Calculated properties

Calculations on the (101) Sc₃PdGa₂ surface [P4/mmm] (thickness t = 12.6 Å) with HSE06 hybrid DFT (remark: doubtful: it includes the strain energy of another functional's geometry) yield a specific surface energy of 1.6 J/m².
With DFT (PBEsol), we obtain for the (100) surface of ZrTaRu [I4mm] (11.1 Å film) a specific surface energy of 2.8 J/m².
With HSE06 hybrid DFT, we obtain for the (001) CaRuGa₂ surface [Pnma] (thickness t = 8.8 Å) (remark: doubtful: it includes the strain energy of another functional's geometry) a specific surface energy of 1.3 J/m².
With mBEEF, we obtain for the (112̄0) MgPbSe₂ surface [R3m] (thickness t = 10.0 Å) (remark: doubtful: it includes the strain energy of another functional's geometry) a specific surface energy of 0.2 J/m².
Calculations on the (11-20) surface of InGaNAs [R3m] (9.3 Å film) with HISS (remark: doubtful: it includes the strain energy of another functional's geometry) yield a specific surface energy of 0.1 J/m².
With DFT (PBEsol), we obtain for the (100) NbRh₂Zn surface [I4/mmm] (thickness t = 6.1 Å) a specific surface energy of 2.6 J/m².
Calculations on the (110) Pb₄Se₃Te surface [P4/mmm] (thickness t = 6.2 Å) with DFT (PBEsol) yield a specific surface energy of 0.2 J/m².
With DFT (PBEsol), we obtain for the (100) YMn₂Si₂ surface [I4/mmm] (thickness t = 7.7 Å) a specific surface energy of 2.3 J/m².
With DFT (PBEsol), we obtain for the (100) Ti₂TaAl₉ surface [C2/m] (thickness t = 20.5 Å) a specific surface energy of 1.7 J/m².
Calculations on the (100) surface of FrAuI2Cl [I4/mmm] (16.2 Å film) with r2SCAN meta-GGA yield a specific surface energy of 0.1 J/m².
With HSE06 hybrid DFT, we obtain for the (100) SrPd₂ZnAl surface [I4̄m2] (thickness t = 8.3 Å) (remark: doubtful: it includes the strain energy of another functional's geometry) a specific surface energy of 1.0 J/m².
With r2SCAN meta-GGA, we obtain for the (010) surface of La3PSe2 [C2/m] (19.1 Å film) a specific surface energy of 1.3 J/m².
With MACE-MPA-0 (machine-learned potential), we obtain for the (101̄0) BaNi₂Si surface [R3̄m] (thickness t = 11.6 Å) a specific surface energy of 1.2 J/m².
With DFT (PBEsol), we obtain for the (100) Ta₂Rh₃ surface [Fdd2] (thickness t = 9.4 Å) a specific surface energy of 2.7 J/m².
With PET-OMat-S (machine-learned potential), we obtain for the (010) surface of ScTa2Ru [Immm] (4.5 Å film) a specific surface energy of 1.9 J/m².
With HISS, we obtain for the (110) LaPt₂SnP surface [P4/nmm] (thickness t = 4.5 Å) (remark: doubtful: it includes the strain energy of another functional's geometry) a specific surface energy of 1.0 J/m².
With r2SCAN+rVV10, we obtain for the (110) MgRhNiIn surface [F4̄3m] (thickness t = 8.8 Å) a specific surface energy of 1.6 J/m².
Calculations on the (110) LaScAgGa surface [F4̄3m] (thickness t = 7.6 Å) with DFT (PBEsol) yield a specific surface energy of 1.0 J/m².
Calculations on the (11-20) surface of Mg4IrPtAl2 [P-6m2] (10.8 Å film) with PET-OMat-S (machine-learned potential) yield a specific surface energy of 1.2 J/m².
With DFT (PBEsol), we obtain for the (112̄0) Na₂SrO₂ surface [P3̄m1] (thickness t = 7.5 Å) a specific surface energy of 0.8 J/m².
With DFT (PBEsol), we obtain for the (110) surface of Mn5Fe2Ni3 [Cmmm] (4.6 Å film) (remark: doubtful) a specific surface energy of 2.5 J/m².
With DFT (PBEsol), we obtain for the (110) surface of MnCoGa [I4mm] (4.2 Å film) a specific surface energy of 1.7 J/m².
With DFT (PBEsol), we obtain for the (100) AgBiF₄ surface [I4₁md] (thickness t = 11.5 Å) a specific surface energy of 0.2 J/m².
With HSE06 hybrid DFT, we obtain for the (11-20) surface of RuTlTeO6 [P312] (7.9 Å film) (remark: doubtful: it includes the strain energy of another functional's geometry) a specific surface energy of 0.6 J/m².